interstitial H near the interface of SiO2 on Si0.5Ge0.5(001) strained to Si, 0.6 Å into the amorphous SiO2 from interface 1, bonded to 1 Si at charge +1, bonded to 1 Si at charge -1 by HISS (remark: one site in one model; includes a wider rearrangement of the stack; its rebonding leaves an atom further out short of a bond; the same calculation in HSE06 missed its lab check) -> ε(+1/0) − E_VBM, Si0.5Ge0.5 0.56 eV